First-principles data

Pt4FeNi3 (P4/mmm) | PET-OMat-S (machine-learned potential) | isotropic shear modulus μ (Hill approximation): 84.37 GPa | Hill-averaged Young's modulus: 218.9 GPa | elastic stiffness c11: 320.1 GPa | elastic stiffness c12: 91.59 GPa | elastic stiffness c13: 139.9 GPa | elastic stiffness c33: 239.1 GPa
Bi2PbSr (P4/mmm) | r2SCAN+SOC | calculated bandgap energy: 0.00 eV